First-principles data

Q: What does r2SCAN+rVV10 give for a two-dimensional crystal of ScCl$_3$ (scandium chloride) [R$\bar{3}$] (4-layer stack)?
A: The valence band maximum below the vacuum level is 8.44 eV.

Q: What does BLYP give for the ordered Cs$_{0.6}$K$_{0.4}$Cl (110) surface [P4/mmm] (8.6 Å slab)?
A: The valence band maximum below the vacuum level is 4.82 eV.